Simulation summary

With r2SCAN+rVV10//rev-vdW-DF2, we obtain for the (103) Al₃Zr surface in I4/mmm, tetragonal (outer planes as cut: Al/Al/Al/Al at depths of 0.0/0.4/0.8/1.2 Å, number 1 by rising energy of 2 such terminations, which differ deeper down, axes: 4.0 × 4.0 × 17.3 Å) (remark: not checked against measurements) a surface formation energy (at mid-range chemical potentials) of 1.8 J m-2.